DFT results

According to HSE06 + spin-orbit coupling, hole transport in CaZnGe (P6₃/mmc) has a Seebeck coefficient (1e+18 cm⁻³ doping, 600 K) of -32 μV/K, a Seebeck coefficient (1e+19 cm⁻³ doping, 600 K) of -26 μV/K and a Seebeck coefficient (1e+20 cm⁻³ doping, 600 K) of 27 μV/K.
At the HSE06 + spin-orbit coupling level, holes in Cu3PO4 (I-42m) shows a Seebeck coefficient (1e+18 cm⁻³ doping, 600 K) of 802 μV/K, a Seebeck coefficient (1e+19 cm⁻³ doping, 600 K) of 604 μV/K, a Seebeck coefficient (1e+20 cm⁻³ doping, 600 K) of 406 μV/K and a Seebeck coefficient (1e+21 cm⁻³ doping, 600 K) of 212 μV/K.
At the r2SCAN + spin-orbit coupling level, holes in Ag2HgSnSe3S (Cm) (remark: The undoped crystal's own electrons and holes change the coefficient by 10 μV/K or more up to 10¹⁸ per cm³ at 300 K, up to 10¹⁹ at 600 K and up to 10²⁰ at 900 K, and the second set's often at heavier doping and lower temperature too. Those values, of which some even have their sign reversed, hang on the gap, and on giving electrons and holes the same relaxation time. r2SCAN usually makes a gap too narrow. HSE06 gives these bands a gap of 0.57 eV) shows a Seebeck coefficient (1e+18 cm⁻³ doping, 600 K) of -78 μV/K, a Seebeck coefficient (1e+19 cm⁻³ doping, 600 K) of 120 μV/K, a Seebeck coefficient (1e+20 cm⁻³ doping, 600 K) of 269 μV/K and a Seebeck coefficient (1e+21 cm⁻³ doping, 600 K) of 128 μV/K.
According to HSE06 + spin-orbit coupling, conduction electrons in stannite-type Cu₂CdSiTe₄ has a Seebeck coefficient (1e+18 cm⁻³ doping, 600 K) of -486 μV/K, a Seebeck coefficient (1e+19 cm⁻³ doping, 600 K) of -291 μV/K, a Seebeck coefficient (1e+20 cm⁻³ doping, 600 K) of -123 μV/K and a Seebeck coefficient (1e+21 cm⁻³ doping, 600 K) of -44 μV/K.
At the r2SCAN + spin-orbit coupling level, conduction electrons in ScSbS₃ (P2₁/m) (remark: The undoped crystal's own electrons and holes change the coefficient by 10 μV/K or more up to 10¹⁸ per cm³ at 900 K, and the second set's often at heavier doping and lower temperature too. Those values hang on the gap, and on giving electrons and holes the same relaxation time. r2SCAN usually makes a gap too narrow. HSE06 gives these bands a gap of 1.31 eV) shows a Seebeck coefficient (1e+18 cm⁻³ doping, 600 K) of -599 μV/K, a Seebeck coefficient (1e+19 cm⁻³ doping, 600 K) of -401 μV/K, a Seebeck coefficient (1e+20 cm⁻³ doping, 600 K) of -209 μV/K and a Seebeck coefficient (1e+21 cm⁻³ doping, 600 K) of -48 μV/K.
According to r2SCAN + spin-orbit coupling, electrons in KLiO (Cmce) has a Seebeck coefficient (1e+18 cm⁻³ doping, 600 K) of -488 μV/K, a Seebeck coefficient (1e+19 cm⁻³ doping, 600 K) of -293 μV/K and a Seebeck coefficient (1e+20 cm⁻³ doping, 600 K) of -121 μV/K.
According to r2SCAN + spin-orbit coupling, conduction electrons in Ca₁₀(PO₄)₆Se (P3̄) has a Seebeck coefficient (1e+18 cm⁻³ doping, 600 K) of -589 μV/K, a Seebeck coefficient (1e+19 cm⁻³ doping, 600 K) of -392 μV/K, a Seebeck coefficient (1e+20 cm⁻³ doping, 600 K) of -206 μV/K and a Seebeck coefficient (1e+21 cm⁻³ doping, 600 K) of -56 μV/K.
According to r2SCAN + spin-orbit coupling, conduction electrons in Tl₄O₃ (P2₁/m) (remark: The undoped crystal's own electrons and holes change the coefficient by 10 μV/K or more up to 10¹⁸ per cm³ at 900 K, and the second set's often at heavier doping and lower temperature too. Those values hang on the gap, and on giving electrons and holes the same relaxation time. r2SCAN usually makes a gap too narrow. HSE06 gives these bands a gap of 1.19 eV) has a Seebeck coefficient (1e+18 cm⁻³ doping, 600 K) of -487 μV/K, a Seebeck coefficient (1e+19 cm⁻³ doping, 600 K) of -293 μV/K, a Seebeck coefficient (1e+20 cm⁻³ doping, 600 K) of -129 μV/K and a Seebeck coefficient (1e+21 cm⁻³ doping, 600 K) of -45 μV/K.
At the r2SCAN + spin-orbit coupling level, holes in Ag4SnP10 (R3m) (remark: The undoped crystal's own electrons and holes change the coefficient by 10 μV/K or more up to 10²⁰ per cm³ at 300 K, up to 10²⁰ at 600 K and up to 10²⁰ at 900 K, and the second set's often at heavier doping and lower temperature too. Those values, of which some even have their sign reversed, hang on the overlap, and on giving electrons and holes the same relaxation time. r2SCAN can close a real gap. HSE06 gives these bands no gap) shows a Seebeck coefficient (1e+18 cm⁻³ doping, 600 K) of 0 μV/K, a Seebeck coefficient (1e+19 cm⁻³ doping, 600 K) of 4 μV/K, a Seebeck coefficient (1e+20 cm⁻³ doping, 600 K) of 32 μV/K and a Seebeck coefficient (1e+21 cm⁻³ doping, 600 K) of 51 μV/K.
According to HSE06 + spin-orbit coupling, conduction electrons in TlCu₃Se₂ (C2/m) has a Seebeck coefficient (1e+18 cm⁻³ doping, 600 K) of -534 μV/K, a Seebeck coefficient (1e+19 cm⁻³ doping, 600 K) of -365 μV/K, a Seebeck coefficient (1e+20 cm⁻³ doping, 600 K) of -192 μV/K and a Seebeck coefficient (1e+21 cm⁻³ doping, 600 K) of -67 μV/K.
At the HSE06 + spin-orbit coupling level, electrons in BaCuSF (P4/nmm) shows a Seebeck coefficient (1e+18 cm⁻³ doping, 600 K) of -517 μV/K, a Seebeck coefficient (1e+19 cm⁻³ doping, 600 K) of -321 μV/K and a Seebeck coefficient (1e+20 cm⁻³ doping, 600 K) of -140 μV/K.
According to HSE06 + spin-orbit coupling, conduction electrons in ZnTiN₂ (I4̄2d) has a Seebeck coefficient (1e+18 cm⁻³ doping, 600 K) of -533 μV/K, a Seebeck coefficient (1e+19 cm⁻³ doping, 600 K) of -336 μV/K, a Seebeck coefficient (1e+20 cm⁻³ doping, 600 K) of -154 μV/K and a Seebeck coefficient (1e+21 cm⁻³ doping, 600 K) of -42 μV/K.